Relaxed structures from a DFT study of these cases:
- a Ge dangling bond (backed by two Si and one Ge) with added F near the interface of SiO2 on relaxed Si0.75Ge0.25(001)
- a Ge dangling bond (backed by two Si and one Ge) near the interface of SiO2 on relaxed Si0.75Ge0.25(001)

They can include metastable forms and reference structures, such as a clean host or a free molecule. Learned potentials proposed many of the starting structures, and made any amorphous part.

A periodic cell (FGe24H4O72Si112, charge -1), relaxed in r2SCAN:
213
Lattice="10.9898 0 0 0 10.9898 0 0.0872 0.6446 30.3031" pbc="T T T"
H 2.714 8.347 0.01
O 10.613 5.256 0.127
O 10.894 0.4 0.278
O 3.487 10.99 0.345
O 5.247 9.141 0.432
Ge 6.591 1.218 0.536
Ge 1.71 7.329 0.536
Si 4.663 4.71 0.687
Si 6.539 6.275 0.697
Si 0.932 1.564 0.817
Si 9.851 10.215 0.765
Si 9.479 4.376 0.89
Si 5.75 8.238 1.716
Si 2.718 0.434 1.77
Si 5.561 2.915 1.918
Si 2.854 5.706 1.876
Si 0.093 8.52 1.904
Si 8.188 0.214 2.04
Si 10.799 2.982 2.185
Si 8.17 5.678 2.24
Si 4.196 7.105 3.221
Si 1.529 9.866 3.193
Si 4.124 1.619 3.259
Si 1.421 4.351 3.259
Si 9.655 7.17 3.291
Si 6.92 9.677 3.266
Si 6.887 4.164 3.438
Si 9.509 1.558 3.475
Ge 5.482 0.128 4.605
Ge 0.018 5.724 4.642
Si 2.856 8.511 4.585
Ge 0.061 0.152 4.656
Si 2.776 2.982 4.651
Ge 5.478 5.646 4.678
Si 8.317 8.462 4.715
Si 8.222 2.91 4.846
Ge 1.413 7.202 5.973
Ge 6.833 1.512 6.141
Ge 1.427 1.597 6.071
Si 4.088 4.311 6.101
Si 9.604 4.343 6.063
Ge 6.92 7.048 6.065
Si 4.137 9.797 6.078
Si 9.661 9.811 6.099
Si 2.75 5.809 7.336
Si 10.942 2.955 7.382
Si 5.525 8.431 7.431
Si 2.806 0.184 7.465
Si 8.298 0.161 7.465
Si 5.449 2.925 7.49
Si 8.274 5.671 7.479
Si 0.026 8.464 7.472
Si 1.236 4.507 8.554
Si 9.639 1.575 8.803
Si 6.905 4.262 8.81
Si 4.134 7.07 8.783
Si 9.639 7.063 8.817
Si 6.991 9.707 8.78
Si 1.443 9.794 8.827
Si 4.205 1.473 8.858
F 2.347 3.62 9.33
Si 8.295 2.921 10.186
Ge 5.476 5.63 10.168
Ge 10.979 5.657 10.191
Si 2.827 8.431 10.193
Si 8.296 8.401 10.192
Ge 5.63 11.072 10.174
Ge 11.018 11.171 10.189
Si 3.51 2.166 10.97
Ge 6.947 1.565 11.631
Si 9.621 4.262 11.6
Ge 1.456 7.015 11.579
Ge 6.888 7.04 11.582
Si 4.189 9.776 11.583
Si 9.64 9.765 11.564
Ge 1.36 1.565 11.688
Si 4.215 4.264 11.679
Si 8.278 5.648 12.937
Si 11.003 8.389 12.898
Si 2.889 11.195 12.931
Si 5.629 3.02 13.043
Si 10.995 2.984 13.028
Si 2.794 5.591 12.991
Si 5.495 8.4 12.978
Si 8.348 11.142 12.977
Si 1.439 9.745 14.152
Si 4.279 1.597 14.304
Si 4.095 7.019 14.325
Si 9.667 6.976 14.267
Si 6.973 9.726 14.286
Si 9.667 1.577 14.354
Si 1.444 4.259 14.439
Si 6.954 4.401 14.434
Si 2.668 8.378 15.595
Si 8.356 8.366 15.642
Ge 0.108 11.112 15.62
Si 8.34 3.009 15.682
Ge 5.688 11.162 15.668
Si 2.842 2.813 15.754
Ge 0.071 5.722 15.811
Ge 5.494 5.798 15.807
Ge 3.761 10.127 16.714
Si 2.026 0.804 16.842
Si 10.139 9.33 16.845
Si 7.119 1.569 17.012
Si 0.897 7.693 16.975
Si 4.207 4.227 17.084
Si 6.91 7.245 17.145
Ge 9.796 4.126 17.212
H 10.82 3.096 17.706
O 8.361 0.962 17.939
O 7.548 6.12 18.133
O 3.282 5.063 18.212
O 6.342 8.394 18.199
H 3.949 9.741 18.172
Si 5.47 2.615 18.268
O 9.734 9.75 18.403
O 1.846 0.666 18.514
O 1.117 7.592 18.635
O 4.348 1.493 18.712
Si 8.75 5.409 18.94
Si 8.852 10.925 19.073
O 0.87 5.107 19.347
Si 2.899 1.499 19.421
O 2.23 2.95 19.413
Si 2.363 4.525 19.43
O 9.758 6.58 19.477
O 6.09 3.136 19.68
Si 0.371 6.61 19.676
Si 6.478 9.06 19.665
O 7.5 10.303 19.717
O 9.739 0.702 20.213
O 5.025 9.589 20.195
O 8.084 4.727 20.267
Si 6.627 4.206 20.738
O 5.545 5.404 20.845
O 7.001 7.986 20.781
O 3.131 1.054 20.949
O 2.972 4.908 20.872
O 3.801 7.378 20.873
O 0.766 6.937 21.206
Si 4.118 5.887 21.405
Si 4.201 8.854 21.386
Si 10.264 11.288 21.69
O 2.874 9.639 21.847
O 9.937 9.714 21.846
O 0.855 11.449 21.985
Si 2.442 11.183 22.117
O 6.767 3.45 22.153
Si 6.738 8.025 22.381
O 5.262 8.674 22.625
O 9.447 1.125 22.812
Si 0.436 6.647 22.753
O 4.053 5.862 23.017
O 6.859 6.528 22.953
O 10.931 5.149 23.126
O 10.112 7.485 23.141
O 7.829 8.912 23.164
Si 9.438 8.927 23.153
O 2.996 0.58 23.584
O 1.748 6.993 23.646
O 4.998 2.228 23.748
Si 6.351 3.09 23.663
Si 9.067 1.834 24.212
Si 3.103 6.328 24.241
O 7.501 2.16 24.282
O 9.924 3.172 24.358
Si 10.042 4.762 24.429
Si 7.041 5.863 24.414
O 6.199 4.48 24.491
O 9.928 9.588 24.507
Si 3.937 1.384 24.624
O 8.597 5.476 24.552
O 2.781 5.027 25.127
O 3.892 7.403 25.155
O 3.012 2.435 25.423
O 9.372 0.92 25.5
O 6.494 6.936 25.51
O 4.662 11.425 25.732
O 10.834 5.176 25.769
Si 10.079 10.502 25.789
O 0.678 10.688 26.013
Si 3.146 3.857 26.162
Si 5.126 7.515 26.204
O 5.227 9.056 26.693
O 4.596 4.044 26.847
Si 4.497 10.466 27.043
O 9.414 9.802 27.09
O 2.913 10.254 27.299
O 2.143 3.893 27.401
Si 10.561 5.126 27.353
Si 1.438 10.864 27.427
O 4.852 6.588 27.501
O 9.063 5.648 27.691
O 1.374 1.428 27.804
O 10.698 3.601 27.934
Si 5.126 5.061 27.985
O 0.651 6.142 28.025
O 6.696 4.701 28.106
Si 1.169 2.953 28.253
O 5.073 11.098 28.434
O 0.618 10.007 28.527
Si 10.048 9.527 28.55
Si 7.935 5.434 28.826
O 10.073 7.981 28.965
O 4.41 4.898 29.425
Si 0.3 6.972 29.379
O 7.358 6.818 29.486
H 7.388 2.388 29.601
O 9.227 10.343 29.672
O 1.53 3.059 29.814
O 8.551 4.486 30.003
Si 5.055 11.24 30.077

A periodic cell (FGe24H4O72Si112, charge -1), relaxed in r2SCAN:
213
Lattice="10.9898 0 0 0 10.9898 0 0.0872 0.6446 30.3031" pbc="T T T"
H 2.721 8.338 0.024
O 10.627 5.238 0.112
O 10.913 0.374 0.283
O 5.282 9.12 0.415
O 3.5 10.951 0.363
Ge 6.603 1.207 0.542
Ge 1.72 7.316 0.547
Si 4.684 4.699 0.694
Si 6.56 6.261 0.709
Si 0.953 1.537 0.821
Si 9.863 10.197 0.776
Si 9.497 4.36 0.885
Si 5.763 8.226 1.716
Si 2.731 0.402 1.787
Si 5.582 2.905 1.931
Si 2.869 5.689 1.879
Si 0.1 8.5 1.92
Si 8.202 0.203 2.046
Si 10.819 2.965 2.177
Si 8.197 5.661 2.244
Si 4.205 7.097 3.219
Si 1.534 9.834 3.223
Si 4.141 1.6 3.258
Si 1.434 4.333 3.26
Si 9.675 7.146 3.314
Si 6.935 9.659 3.265
Si 9.529 1.548 3.473
Si 6.918 4.155 3.455
Ge 5.506 0.113 4.599
Si 2.791 2.963 4.645
Si 2.85 8.456 4.614
Ge 0.064 0.14 4.669
Ge 5.489 5.639 4.673
Ge 0.048 5.704 4.665
Si 8.325 8.445 4.724
Si 8.268 2.902 4.862
Ge 6.876 1.488 6.124
Ge 1.436 1.582 6.077
Si 4.114 4.287 6.084
Si 9.662 4.318 6.102
Ge 6.931 7.034 6.08
Ge 1.46 7.111 6.051
Si 4.155 9.769 6.054
Si 9.674 9.784 6.114
Si 5.526 8.435 7.442
Si 2.799 11.117 7.434
Si 5.489 2.889 7.464
Si 10.997 2.936 7.451
Si 2.758 5.678 7.453
Si 8.302 5.658 7.483
Si 0.044 8.43 7.472
Si 8.307 11.136 7.479
Si 4.149 1.466 8.806
Si 9.656 1.553 8.817
Si 1.333 4.309 8.795
Si 6.927 4.267 8.813
Si 4.154 7.072 8.8
Si 9.636 7.073 8.822
Si 1.428 9.784 8.826
Si 6.933 9.763 8.806
F 4.005 4.149 8.916
Si 2.94 3.091 10.033
Ge 0.087 0.217 10.221
Si 8.318 2.934 10.18
Ge 5.544 5.686 10.21
Ge 10.965 5.65 10.199
Si 2.818 8.434 10.187
Si 8.3 8.457 10.181
Ge 5.547 11.125 10.199
Ge 1.549 1.703 11.539
Si 9.653 9.805 11.546
Ge 6.943 1.589 11.609
Si 9.635 4.262 11.622
Ge 1.438 7.02 11.579
Ge 6.941 7.093 11.598
Si 4.166 9.777 11.601
Si 4.168 4.316 11.653
Si 10.982 8.404 12.883
Si 2.849 11.209 12.926
Si 0.073 2.957 12.988
Si 5.563 3.008 12.991
Si 2.784 5.621 13.017
Si 8.286 5.662 12.951
Si 5.513 8.426 12.991
Si 8.336 11.162 12.965
Si 1.39 9.796 14.127
Si 4.256 1.593 14.305
Si 9.672 1.605 14.32
Si 9.667 6.99 14.286
Si 4.086 7.06 14.326
Si 6.975 9.753 14.293
Si 1.434 4.273 14.439
Si 6.889 4.412 14.375
Si 8.301 3.023 15.634
Si 2.65 8.437 15.565
Si 8.345 8.381 15.648
Ge 0.083 11.145 15.627
Si 2.827 2.833 15.75
Ge 5.681 11.176 15.668
Ge 0.069 5.733 15.818
Ge 5.47 5.816 15.801
Ge 3.75 10.155 16.718
Si 2.011 0.828 16.844
Si 10.126 9.348 16.844
Si 7.113 1.588 17.003
Si 0.887 7.71 16.966
Si 4.202 4.24 17.083
Si 6.894 7.258 17.142
Ge 9.751 4.148 17.183
H 10.759 3.095 17.661
O 8.353 0.974 17.926
O 7.527 6.138 18.139
O 3.275 5.069 18.21
O 6.317 8.408 18.188
H 3.927 9.753 18.171
Si 5.47 2.632 18.268
O 9.734 9.77 18.403
O 1.837 0.682 18.515
O 1.115 7.608 18.624
O 4.342 1.513 18.701
Si 8.736 5.425 18.934
Si 8.841 10.94 19.069
O 0.862 5.119 19.332
Si 2.895 1.512 19.42
O 2.221 2.961 19.418
Si 2.354 4.536 19.43
O 9.754 6.594 19.456
O 6.094 3.142 19.681
Si 0.366 6.623 19.664
Si 6.463 9.07 19.656
O 7.487 10.311 19.7
O 9.723 0.716 20.213
O 5.013 9.599 20.191
O 8.08 4.744 20.265
Si 6.627 4.214 20.741
O 5.535 5.403 20.844
O 6.989 7.991 20.766
O 3.138 1.059 20.943
O 2.959 4.923 20.871
O 3.797 7.384 20.873
O 0.758 6.945 21.196
Si 4.112 5.893 21.407
Si 4.194 8.862 21.386
Si 10.263 11.3 21.687
O 2.868 9.648 21.846
O 9.946 9.725 21.844
O 0.856 0.478 21.969
Si 2.442 11.194 22.114
O 6.776 3.454 22.152
Si 6.735 8.028 22.369
O 5.261 8.679 22.619
Si 0.438 6.655 22.746
O 9.45 1.131 22.815
O 6.862 6.533 22.942
O 4.053 5.864 23.018
O 10.932 5.158 23.121
O 10.117 7.497 23.136
O 7.828 8.92 23.141
Si 9.437 8.936 23.147
O 2.996 0.593 23.58
O 1.752 6.998 23.637
O 5.004 2.231 23.742
Si 6.357 3.093 23.663
Si 9.071 1.839 24.216
Si 3.103 6.333 24.244
O 7.505 2.163 24.285
O 9.924 3.181 24.353
Si 10.046 4.77 24.428
Si 7.046 5.87 24.407
O 6.206 4.486 24.485
O 8.602 5.488 24.547
O 9.905 9.594 24.509
Si 3.942 1.391 24.622
O 2.78 5.035 25.133
O 3.893 7.408 25.156
O 3.02 2.446 25.418
O 9.383 0.929 25.505
O 6.496 6.945 25.499
O 4.664 11.43 25.728
O 10.841 5.176 25.767
Si 10.077 10.503 25.793
O 0.679 10.671 26.004
Si 3.154 3.864 26.165
Si 5.131 7.519 26.203
O 5.234 9.06 26.688
O 4.608 4.053 26.841
Si 4.502 10.469 27.041
O 9.415 9.807 27.095
O 2.917 10.252 27.289
O 2.16 3.889 27.41
Si 10.577 5.127 27.354
Si 1.441 10.857 27.418
O 4.864 6.591 27.5
O 9.079 5.647 27.693
O 1.373 1.425 27.78
O 10.715 3.603 27.938
Si 5.143 5.064 27.984
O 0.67 6.145 28.017
O 6.713 4.704 28.094
Si 1.182 2.944 28.254
O 5.073 11.099 28.434
O 0.625 10.004 28.522
Si 10.056 9.522 28.553
Si 7.95 5.429 28.828
O 10.087 7.974 28.96
O 4.436 4.894 29.427
Si 0.315 6.967 29.377
O 7.372 6.809 29.492
H 7.397 2.376 29.605
O 9.237 10.329 29.681
O 1.553 3.025 29.813
O 8.561 4.475 30
Si 5.068 11.225 30.081

A periodic cell (FGe24H4O72Si112, net moment 1 μB), relaxed in r2SCAN:
213
Lattice="10.9898 0 0 0 10.9898 0 0.0872 0.6446 30.3031" pbc="T T T"
H 2.732 8.352 0.012
O 10.643 5.249 0.123
O 10.906 0.394 0.286
O 5.273 9.142 0.425
O 3.501 10.98 0.356
Ge 6.601 1.222 0.53
Ge 1.725 7.333 0.527
Si 4.678 4.714 0.684
Si 6.555 6.279 0.693
Si 0.945 1.561 0.815
Si 9.859 10.213 0.765
Si 9.498 4.379 0.879
Si 5.762 8.242 1.712
Si 2.731 0.431 1.773
Si 5.578 2.921 1.917
Si 2.867 5.711 1.87
Si 0.105 8.518 1.902
Si 8.197 0.219 2.036
Si 10.812 2.983 2.182
Si 8.194 5.685 2.233
Si 1.437 4.354 3.249
Si 4.201 7.118 3.21
Si 1.534 9.863 3.194
Si 4.141 1.623 3.252
Si 9.675 7.171 3.295
Si 6.934 9.679 3.26
Si 6.908 4.177 3.431
Si 9.514 1.566 3.467
Ge 0.053 0.15 4.642
Ge 5.496 0.127 4.594
Si 2.791 2.984 4.634
Ge 0.038 5.718 4.643
Si 2.86 8.505 4.58
Ge 5.486 5.658 4.655
Si 8.329 8.466 4.708
Si 8.241 2.926 4.841
Ge 1.438 1.591 6.046
Ge 1.438 7.178 5.995
Ge 6.861 1.513 6.126
Si 4.111 4.307 6.081
Si 9.629 4.345 6.076
Ge 6.924 7.057 6.057
Si 4.147 9.793 6.064
Si 9.665 9.81 6.1
Si 2.793 0.165 7.439
Si 10.968 2.926 7.385
Si 2.795 5.769 7.356
Si 5.523 8.44 7.431
Si 8.304 0.167 7.474
Si 5.491 2.946 7.463
Si 8.28 5.681 7.465
Si 0.027 8.456 7.459
Si 1.105 4.626 8.474
Si 4.183 1.515 8.794
Si 9.656 1.574 8.817
Si 6.93 4.27 8.802
Si 4.147 7.072 8.793
Si 9.566 7.141 8.798
Si 1.445 9.778 8.813
Si 6.924 9.78 8.793
F 2.089 3.826 9.723
Si 8.31 2.929 10.182
Ge 5.514 5.64 10.167
Ge 10.883 5.746 10.175
Si 2.818 8.424 10.188
Si 8.244 8.467 10.196
Ge 5.559 11.141 10.211
Ge 0.056 11.154 10.197
Si 3.122 2.644 10.514
Ge 6.979 1.568 11.634
Si 9.646 4.25 11.6
Ge 1.454 6.999 11.571
Ge 6.913 7.044 11.597
Si 4.179 9.753 11.598
Si 9.645 9.762 11.571
Ge 1.459 1.492 11.719
Si 4.283 4.267 11.71
Si 8.295 5.628 12.946
Si 10.993 8.359 12.895
Si 0.062 2.957 13.017
Si 2.796 5.571 12.993
Si 5.512 8.393 12.992
Si 2.887 11.098 13.025
Si 8.354 11.131 12.986
Si 5.647 2.968 13.061
Si 1.39 9.717 14.185
Si 4.281 1.562 14.335
Si 9.678 1.577 14.343
Si 4.091 7.016 14.319
Si 9.668 6.956 14.289
Si 6.983 9.716 14.299
Si 6.94 4.395 14.424
Si 1.457 4.245 14.451
Si 2.665 8.369 15.602
Ge 0.092 11.111 15.645
Si 8.335 2.998 15.674
Si 8.354 8.349 15.655
Ge 5.699 11.134 15.692
Si 2.843 2.798 15.765
Ge 0.072 5.7 15.825
Ge 5.479 5.79 15.81
Ge 3.762 10.109 16.732
Si 2.024 0.789 16.857
Si 10.129 9.316 16.863
Si 7.126 1.559 17.022
Si 0.89 7.675 16.987
Si 4.21 4.216 17.096
Ge 9.784 4.112 17.22
Si 6.902 7.233 17.155
H 10.803 3.067 17.685
O 8.373 0.943 17.925
O 7.543 6.097 18.122
O 3.269 5.054 18.198
O 6.333 8.381 18.197
H 3.94 9.715 18.186
Si 5.477 2.605 18.287
O 9.733 9.736 18.416
O 1.849 0.652 18.521
O 1.119 7.579 18.636
O 4.347 1.482 18.703
Si 8.743 5.403 18.949
Si 8.849 10.916 19.084
O 0.862 5.096 19.335
Si 2.901 1.491 19.43
O 2.232 2.941 19.393
Si 2.357 4.517 19.428
O 9.757 6.577 19.459
O 6.101 3.12 19.692
Si 0.368 6.598 19.681
Si 6.468 9.052 19.668
O 7.485 10.299 19.701
O 9.732 0.698 20.215
O 5.014 9.579 20.186
O 8.081 4.723 20.271
Si 6.625 4.2 20.753
O 5.537 5.392 20.833
O 6.998 7.979 20.776
O 2.969 4.901 20.863
O 3.796 7.37 20.868
O 3.135 1.053 20.954
O 0.763 6.924 21.205
Si 4.114 5.88 21.406
Si 4.193 8.847 21.387
Si 10.261 11.287 21.698
O 2.868 9.636 21.841
O 9.935 9.713 21.846
O 0.855 11.451 21.975
Si 2.44 11.18 22.123
O 6.769 3.449 22.164
Si 6.736 8.016 22.381
O 5.26 8.668 22.618
O 9.444 1.124 22.816
Si 0.436 6.64 22.758
O 6.854 6.518 22.947
O 4.051 5.851 23.014
O 10.929 5.142 23.122
O 10.114 7.482 23.135
O 7.828 8.905 23.157
Si 9.437 8.923 23.155
O 2.995 0.576 23.586
O 1.751 6.986 23.642
O 4.994 2.227 23.748
Si 6.349 3.086 23.677
Si 9.065 1.829 24.22
Si 3.106 6.323 24.244
O 7.498 2.154 24.29
O 9.921 3.167 24.362
Si 10.041 4.757 24.429
Si 7.042 5.86 24.415
O 6.199 4.478 24.498
O 8.598 5.475 24.547
O 9.924 9.584 24.508
Si 3.937 1.381 24.627
O 2.787 5.023 25.13
O 3.897 7.401 25.149
O 3.011 2.431 25.426
O 9.373 0.913 25.505
O 6.498 6.94 25.505
O 4.665 11.421 25.73
O 10.84 5.176 25.763
Si 10.079 10.495 25.793
O 0.678 10.679 26.014
Si 3.15 3.853 26.166
Si 5.129 7.515 26.202
O 5.226 9.053 26.695
O 4.602 4.036 26.849
Si 4.499 10.465 27.042
O 9.415 9.793 27.093
Si 10.569 5.131 27.347
O 2.915 10.259 27.303
O 2.148 3.893 27.404
Si 1.438 10.863 27.427
O 4.856 6.584 27.496
O 9.072 5.657 27.686
O 1.366 1.427 27.802
O 10.703 3.61 27.938
Si 5.134 5.059 27.981
O 0.66 6.151 28.014
O 6.705 4.703 28.104
Si 1.17 2.953 28.251
O 5.078 11.101 28.433
O 0.621 10.005 28.53
Si 10.052 9.523 28.553
Si 7.944 5.44 28.819
O 10.079 7.979 28.98
O 4.423 4.899 29.427
Si 0.313 6.973 29.372
O 7.367 6.822 29.482
H 7.402 2.398 29.601
O 9.232 10.341 29.676
O 1.537 3.055 29.813
O 8.562 4.495 29.999
Si 5.066 11.241 30.072

A periodic cell (FGe24H4O72Si112, charge +1), relaxed in r2SCAN:
213
Lattice="10.9898 0 0 0 10.9898 0 0.0872 0.6446 30.3031" pbc="T T T"
H 2.724 8.363 0.027
O 10.626 5.273 0.154
O 10.892 0.401 0.29
O 5.249 9.155 0.44
O 3.491 10.996 0.352
Ge 6.592 1.225 0.526
Ge 1.711 7.339 0.521
Si 4.661 4.716 0.679
Si 6.537 6.28 0.687
Si 0.928 1.572 0.808
Si 9.845 10.216 0.754
Si 9.48 4.387 0.885
Si 5.752 8.243 1.707
Si 2.717 0.444 1.762
Si 5.569 2.923 1.912
Si 2.852 5.717 1.865
Si 0.092 8.523 1.893
Si 8.185 0.22 2.032
Si 10.794 2.987 2.183
Si 8.168 5.689 2.238
Si 4.131 1.626 3.247
Si 1.424 4.354 3.243
Si 4.19 7.114 3.214
Si 1.519 9.871 3.187
Si 9.658 7.177 3.284
Si 6.924 9.681 3.258
Si 6.887 4.179 3.438
Si 9.502 1.566 3.469
Ge 5.485 0.13 4.589
Ge 0.051 0.159 4.647
Si 2.782 2.987 4.633
Ge 0.022 5.723 4.625
Si 2.849 8.517 4.577
Ge 5.474 5.661 4.67
Si 8.319 8.469 4.708
Si 8.223 2.921 4.846
Ge 1.44 1.594 6.049
Ge 1.414 7.193 5.963
Ge 6.839 1.508 6.126
Si 4.095 4.306 6.087
Si 9.62 4.349 6.059
Ge 6.921 7.057 6.058
Si 4.144 9.798 6.064
Si 9.659 9.816 6.093
Si 2.763 5.801 7.334
Si 10.955 2.932 7.378
Si 5.521 8.439 7.433
Si 2.794 0.169 7.451
Si 8.295 0.167 7.472
Si 5.478 2.945 7.477
Si 8.279 5.682 7.463
Si 0.028 8.466 7.454
Si 1.113 4.615 8.486
Si 4.219 1.473 8.824
Si 9.652 1.57 8.816
Si 6.93 4.269 8.805
Si 4.142 7.066 8.793
Si 9.593 7.121 8.796
Si 1.444 9.78 8.818
Si 6.937 9.762 8.799
F 2.245 3.782 9.539
Si 8.311 2.925 10.184
Ge 5.516 5.638 10.164
Ge 10.915 5.723 10.191
Si 2.822 8.424 10.19
Si 8.265 8.449 10.193
Ge 5.597 11.109 10.23
Ge 0.055 11.153 10.195
Si 3.137 2.629 10.518
Ge 6.997 1.558 11.642
Si 9.652 4.242 11.6
Ge 1.47 6.995 11.577
Ge 6.918 7.038 11.592
Si 4.19 9.744 11.602
Si 9.656 9.756 11.571
Ge 1.451 1.503 11.706
Si 4.291 4.262 11.71
Si 8.302 5.628 12.948
Si 11.005 8.356 12.898
Si 0.069 2.958 13.028
Si 2.805 5.563 13.004
Si 5.524 8.387 12.999
Si 2.896 11.104 13.014
Si 8.369 11.123 12.996
Si 5.661 2.962 13.063
Si 1.402 9.72 14.18
Si 4.29 1.558 14.337
Si 4.105 7.009 14.327
Si 9.678 6.952 14.295
Si 6.992 9.713 14.306
Si 9.689 1.571 14.353
Si 6.951 4.393 14.427
Si 1.465 4.243 14.463
Si 2.674 8.37 15.599
Ge 0.105 11.107 15.65
Si 8.345 2.998 15.679
Si 8.362 8.345 15.659
Ge 5.707 11.132 15.694
Si 2.854 2.793 15.768
Ge 0.078 5.696 15.835
Ge 5.494 5.783 15.815
Ge 3.774 10.105 16.734
Si 2.037 0.786 16.861
Si 10.136 9.314 16.866
Si 7.134 1.558 17.026
Si 0.899 7.675 16.989
Si 4.222 4.211 17.1
Ge 9.793 4.106 17.233
Si 6.912 7.229 17.163
H 10.815 3.054 17.676
O 8.387 0.935 17.911
O 7.555 6.085 18.116
O 3.277 5.062 18.183
O 6.341 8.375 18.198
H 3.956 9.706 18.185
Si 5.485 2.6 18.298
O 9.742 9.735 18.414
O 1.86 0.649 18.52
O 1.128 7.581 18.634
O 4.357 1.474 18.702
Si 8.751 5.401 18.96
Si 8.855 10.915 19.084
O 0.872 5.098 19.319
Si 2.909 1.493 19.431
O 2.248 2.945 19.365
Si 2.367 4.521 19.418
O 9.767 6.577 19.452
O 6.111 3.122 19.695
Si 0.378 6.597 19.681
Si 6.472 9.051 19.672
O 7.486 10.302 19.687
O 9.733 0.704 20.21
O 5.015 9.577 20.179
O 8.086 4.724 20.278
Si 6.628 4.204 20.762
O 5.542 5.397 20.829
O 7.005 7.984 20.781
O 2.979 4.9 20.851
O 3.798 7.372 20.869
O 3.136 1.065 20.956
O 0.774 6.915 21.203
Si 4.117 5.882 21.405
Si 4.194 8.85 21.386
Si 10.26 11.293 21.696
O 2.869 9.643 21.831
O 9.928 9.72 21.839
O 0.855 11.455 21.968
Si 2.438 11.184 22.122
O 6.763 3.453 22.171
Si 6.737 8.023 22.387
O 5.261 8.678 22.616
O 9.443 1.133 22.811
Si 0.439 6.64 22.758
O 4.048 5.846 23.012
O 6.846 6.524 22.953
O 10.932 5.143 23.126
O 10.114 7.484 23.119
O 7.831 8.909 23.164
Si 9.441 8.926 23.15
O 2.992 0.578 23.585
O 1.752 6.99 23.642
Si 6.345 3.088 23.685
O 4.988 2.234 23.758
Si 9.061 1.832 24.218
Si 3.105 6.322 24.242
O 7.495 2.152 24.291
O 9.916 3.171 24.367
Si 10.04 4.76 24.429
Si 7.042 5.865 24.419
O 6.201 4.482 24.506
O 8.6 5.484 24.546
O 9.944 9.583 24.501
Si 3.929 1.383 24.629
O 2.783 5.024 25.13
O 3.9 7.399 25.148
O 2.998 2.427 25.431
O 9.372 0.911 25.499
O 6.5 6.941 25.515
O 4.653 11.419 25.733
O 10.835 5.179 25.768
Si 10.082 10.496 25.786
O 0.679 10.686 26.022
Si 3.139 3.851 26.163
Si 5.128 7.514 26.203
O 5.221 9.052 26.703
O 4.59 4.03 26.854
Si 4.492 10.463 27.041
O 9.412 9.792 27.085
Si 10.558 5.126 27.348
O 2.911 10.256 27.322
O 2.136 3.896 27.404
Si 1.435 10.863 27.436
O 4.851 6.583 27.5
O 9.061 5.655 27.69
O 1.365 1.425 27.826
O 10.689 3.605 27.94
Si 5.121 5.057 27.979
O 0.645 6.141 28.032
O 6.69 4.696 28.119
Si 1.161 2.955 28.25
O 5.075 11.101 28.434
Si 10.041 9.526 28.545
O 0.611 10.004 28.538
Si 7.932 5.438 28.818
O 10.062 7.984 28.985
O 4.407 4.901 29.429
Si 0.292 6.976 29.375
O 7.357 6.822 29.488
H 7.404 2.408 29.608
O 9.218 10.344 29.671
O 1.52 3.072 29.817
O 8.553 4.5 30.006
Si 5.054 11.247 30.065
